Computed values

rhombohedral ordered Cs0.5K0.5Br0.5I0.5 in R3m; DFT (LDA); calculated E_gap: 3.46 eV
monoclinic CuNiGe3O8 in Cm; revPBE0; cell volume per atom: 10.4 Å³/atom